DFT results

With ωB97M-V/SMD//B3LYP-D4, we obtain for the aqueous cleavage of the Hf-O bond of Hf(OH)3-OTi(OH)3 (a cluster model of doped or mixed HfO2) by F⁻ (with 3 extra explicit water molecules and 1 M etchant, route where the new group first attaches to the metal) (remark: this method missed its lab check; the metal has fewer neighbors than in many solids, so may react far more easily than its film; the metal may hold too few waters; ωB97M-V's barriers on metals are below measured ones; forms with a further bridge, which can be much lower, were left out) a continuum solvation correction ΔΔG_solv to the free-energy barrier at 25 °C of -5.2 kJ mol⁻¹, a ZPE correction to the activation free energy at 25 °C of 0.9 kJ mol⁻¹, a ΔH‡_thermal (25 °C, excl. ZPE) of -2.9 kJ mol⁻¹ and a −TΔS contribution to ΔG‡ at 25 °C of 5.8 kJ mol⁻¹. With ωB97M-V/SMD//B3LYP-D4, we obtain for the attack of HF on Si(OH)3-OGa(OH)2(H2O) (a cluster representing gallium silicate) that breaks the Si–O bond in water (3 additional explicit H₂O, etchant at 1 mol L⁻¹, associative reaction path) (remark: this method missed its lab check; the metal has fewer neighbors than in many solids, so may react far more easily than its film; the metal may hold too few waters; forms with a further bridge, which can be much lower, were left out) a continuum solvation correction ΔΔG_solv to the free-energy barrier at 25 °C of -1.0 kJ mol⁻¹, a ΔH‡_thermal (25 °C, excl. ZPE) of -7.1 kJ mol⁻¹ and a −TΔS contribution to ΔG‡ at 25 °C of 14.0 kJ mol⁻¹.